Simulation summary

crystal; space group; functional; cohesive energy by diffusion Monte Carlo [eV per atom]; lab value
Na3Ca4(PO4)3(TeO3); No. 173; diffusion Monte Carlo on cohesion (with LDA's fixed nodes); 5.23; -
AlSbO3; R-3; diffusion Monte Carlo on cohesion (with LDA's fixed nodes); 5.31; -
rock-salt BaTe; Fm-3m; diffusion Monte Carlo on cohesion (with LDA's fixed nodes); 4.32; cohesive energy = 707 kJ/mol (heats of formation)
SrSbF5; Pbcm; diffusion Monte Carlo on cohesion (with LDA's fixed nodes); 4.48; -
Ca2(O2)Cl2; No. 12; diffusion Monte Carlo on cohesion (with LDA's fixed nodes); 4.43; -
KNa2YBr6; No. 146; diffusion Monte Carlo on cohesion (with LDA's fixed nodes); 3.62; -
rocksalt strontium selenide; -; diffusion Monte Carlo on cohesion (with LDA's fixed nodes); 4.56; cohesive energy = 776 kJ/mol (heats of formation)
RbOH (rubidium hydroxide); No. 11; diffusion Monte Carlo on cohesion (with LDA's fixed nodes); 3.39; -
white P; P-1; diffusion Monte Carlo on cohesion (with LDA's fixed nodes); 3.20; P (P4 (white), I-43m): cohesive energy = 314.64 kJ/mol, or 3.261 eV per atom (enthalpy of atomisation)
K3HP2O6F2; Cc; diffusion Monte Carlo on cohesion (with LDA's fixed nodes); 4.63; -
S (sulfur); No. 148; diffusion Monte Carlo on cohesion (with LDA's fixed nodes); 2.82; S (Fddd): cohesive energy = 66.1 kcal/mol (0 K)
YSb3Se6; P21/m; diffusion Monte Carlo on cohesion (with LDA's fixed nodes); 3.509; -
valentinite (antimony trioxide); -; diffusion Monte Carlo on cohesion (with LDA's fixed nodes); 4.15; Sb2O3 (phase not stated): cohesive energy = 4.14 eV per atom (heats of formation)
MgGeAs2 (magnesium germanium arsenide); No. 122; diffusion Monte Carlo on cohesion (with LDA's fixed nodes); 3.13; -
KAlSi3O8; No. 2; diffusion Monte Carlo on cohesion (with LDA's fixed nodes); 6.29; cohesive energy = 5.8108 eV per atom (microcline, 298 K, thermochemical)
Cs2O (cesium oxide); No. 225; diffusion Monte Carlo on cohesion (with LDA's fixed nodes); 2.49; Cs2O (R-3m): cohesive energy = 2.5 eV per atom
(HPOCl3)(AsF6); No. 62; diffusion Monte Carlo on cohesion (with LDA's fixed nodes); 3.37; -
(BrOF2)(AsF6); No. 33; diffusion Monte Carlo on cohesion (with LDA's fixed nodes); 2.74; -
Ba3As14; No. 14; diffusion Monte Carlo on cohesion (with LDA's fixed nodes); 3.23; -
α-strontium aluminate; -; diffusion Monte Carlo on cohesion (with LDA's fixed nodes); 6.26; -
Mg2B2O5 (magnesium pyroborate); No. 2; diffusion Monte Carlo on cohesion (with LDA's fixed nodes); 6.15; -
AlSI; No. 14; diffusion Monte Carlo on cohesion (with LDA's fixed nodes); 3.67; -
pyrite-type magnesium ditelluride; -; diffusion Monte Carlo on cohesion (with LDA's fixed nodes); 2.86; -
Ba3As2O6; No. 2; diffusion Monte Carlo on cohesion (with LDA's fixed nodes); 5.04; -